- SiH2I2* dissociation to SiH2I* + I* on the Si-terminated (011) surface of MnP-type RhSi, axes ordered b < a < c, with a precoverage of 12.6 Si per nm², A = 1.58 nm²: rev-vdW-DF2 (remark: the search may have missed a lower arrangement of the layer) stretched I-Si bond length in the TS geometry (bond breaking) 2.63 Å, TS imaginary mode frequency with a frozen slab (absolute value) 83 1/cm, net Bader charge of the adsorbate at the transition state -0.10 e, ZPE difference between transition state and initial state -0.03 eV